| Crystal | Space group | System | Method | Remark | Result |
|---|---|---|---|---|---|
| Cd3SnZnSe5 | No. 160 | - | r²SCAN | - | calculated bandgap 0.0 eV |
| Ba2RhPdSn4 | No. 38 | ε_biax = -1.5% in the (100) plane | r²SCAN | - | longest center-to-vertex distance in the Pd coordination polyhedron 2.793 Å; perpendicular strain ε_⊥ along the (100) normal 1.588 % |
| Ba3Sr2PbO6 | C2 | - | HSE06 | - | calculated direct gap E_g,dir 3.804 eV |
| Pb2Hf2ZrO8 | No. 12 | - | MACE-MPA-0 (machine-learned potential) | - | E_form -2.9 eV atom⁻¹ |
| CH4P2S | P21212 | at 0.5 GPa | HSE06+D3 | - | volume per atom 16 Å^3/atom |
| PtNi7 | No. 187 | same cell size and shape as CoNi7 | HSE06 | - | calculated bandgap 0.0 eV |
| C8H28F6N2O4V2 | No. 2 | under an applied pressure of 1 GPa | DD-r2SCANH | - | largest atomic spin magnetic moment 1.100 μ_B |
| NiIn5 | No. 123 | - | GGA-PBEsol | - | calculated bandgap 0.0 eV |
| AlSc2CSn | No. 123 | - | PET-OMAD-S (machine-learned potential) | without LO-TO splitting | highest optical phonon frequency at Γ 749 cm-1 |
| HfVMo2N2 | No. 38 | - | r²SCAN | - | E_form -0.8 eV atom⁻¹ |
| Pb7S5SeTe | R3m | - | MACE-MPA-0 (machine-learned potential) | - | E_form -0.5 eV atom⁻¹ |
| Mg2MnAs2O8 | No. 2 | - | PBEsol+DMFT | - | largest long-lived d-shell local moment in the paramagnetic state 4.845 μ_B; maximum equal-time d-shell moment 4.861 μ_B |
| ZrS3 | No. 11 | -0.75% strain applied along the [001] axis | HSE06+D3 | - | electron effective mass 0.72 m_e |
| TaNb2Mo8 | No. 12 | ε_biax = -1% in the (001) plane | HSE06 | - | mean density of states in a window of roughly ±0.4 eV centred on E_F 0.398 states/eV per atom; energy difference ΔE with respect to the unstrained lattice 3.490 meV atom⁻¹; average in-plane stress (σ_xx + σ_yy)/2 (tensile > 0) -3.599 GPa |
| Zr4VC4 | No. 87 | - | PET-OMat-S (machine-learned potential) | - | bulk elastic modulus 175 GPa |
| Sc2CrMnCSi2 | No. 8 | Cm ordered phase, 100% dissimilar pairs | r²SCAN | doubtful | net spin moment 0.0 Bohr magnetons per atom |
| Ta2MoRe | Fm-3m | - | r²SCAN | - | crystallographic density D_x 16.28 g/cm^3; average nearest-neighbour interatomic distance 2.773 Å; cell parameter a 6.405 Å; mean bond length between the Re site and its 8 nearest neighbours 2.773 Å |
| IrGa | No. 62 | - | r²SCAN | - | crystallographic density D_x 14.41 g/cm^3; average nearest-neighbour interatomic distance 2.521 Å; cell parameter a 5.391 Å; lattice parameter b 4.030 Å; unit-cell parameter c 5.559 Å; mean bond length between the Ga site and its 6 nearest neighbours 2.578 Å |
| Pb5S2Se2Te | No. 12 | - | HSE06 | - | calculated direct gap E_g,dir 0.900 eV |
| NbW4CrN6 | No. 187 | ferromagnetic order | HSE06 | doubtful | volume per atom 10 Å^3/atom |
| NbW2Mo8 | C2/m | -1.6% biaxial strain in the (010) plane | r2SCAN+SOC | - | mean density of states in a window of roughly ±0.4 eV centred on E_F 0.501 states/eV per atom |
| TiTaRh5Pt | No. 25 | - | r²SCAN | - | E_form -0.7 eV atom⁻¹ |
| TaVSe4 | P2/m | - | rev-vdW-DF2 | - | E_form -0.8 eV atom⁻¹ |
| TaNbI6Br2 | No. 5 | -0.75% strain applied along the [010] axis | SG4 | doubtful: the gap is so narrow that the bands may be inverted | direction-averaged hole mass m_h (harmonic mean) 0.719 m_e |